Simulation summary

Cd4Ag [#164] / r2SCAN+rVV10 / net magnetic moment: 0.0 μB per atom
Pr2Co2B2Cl [P-4m2] / r²SCAN (remark: 4f moments left out) / net magnetic moment: 0.0 μB per atom
K2PtF6 (potassium hexafluoroplatinate(IV)) [#225] / r2SCAN+rVV10 / net magnetic moment: 0.0 μB per atom
SnPd4 [#87] / r²SCAN / net magnetic moment: 0.0 μB per atom
HfZrO4 [P21] / r²SCAN / net magnetic moment: 0.0 μB per atom
LaSb2 (lanthanum diantimonide) [#139] / r2SCAN+rVV10 / net magnetic moment: 0.0 μB per atom
ScWC2 [R-3m] / r²SCAN / net magnetic moment: 0.0 μB per atom
Cd3GeSe5 [#20] / r2SCAN+rVV10 / net magnetic moment: 0.0 μB per atom
NiYSi [#129] / r²SCAN / net magnetic moment: 0.0 μB per atom
CoThGe3 [#107] / r²SCAN / net magnetic moment: 0.0 μB per atom
RuMg2H6 [#225] / r²SCAN / net magnetic moment: 0.0 μB per atom
Re4Te3Se5 [P1] / r2SCAN+rVV10 / net magnetic moment: 0.0 μB per atom
Zr4Hg2BiN3 [#164] / r²SCAN / net magnetic moment: 0.0 μB per atom
Sc2LiCCl2 [#164] / r²SCAN / net magnetic moment: 0.0 μB per atom
Mo2ZnS7 [#113] / r2SCAN+rVV10 / net magnetic moment: 0.0 μB per atom
CaAuSb [P63/mmc] / GGA-PBE / net magnetic moment: 0.0 μB per atom
full-Heusler TiFe2Si / r²SCAN / net magnetic moment: 0.0 μB per atom
NbTaCsS4 [#25] / r²SCAN / net magnetic moment: 0.0 μB per atom
Li2UO4 (lithium uranate) [#64] / r²SCAN / net magnetic moment: 0.0 μB per atom
CaBaLi2H6 [#121] / r²SCAN / net magnetic moment: 0.0 μB per atom
Ta2CS2 (tantalum carbosulfide) [#160] / r2SCAN+rVV10 / net magnetic moment: 0.0 μB per atom
La2O2Te (lanthanum oxytelluride) [#139] / r²SCAN / net magnetic moment: 0.0 μB per atom
Ru4LaB4 [#86] / GGA-PBE / net magnetic moment: 0.0 μB per atom
HgCu [#221] / r²SCAN / net magnetic moment: 0.0 μB per atom